Simulation summary

Task: estimate the DFT-r2SCAN result for the (211) surface of VFe (Pm-3m).
Answer: surface energy per unit area 2.7 J/m²

Q: What does r2SCAN+rVV10 give for a BiCuP₂Se₆(0001) slab (P-31c)?
A: The surface energy per unit area is 0.1 J/m².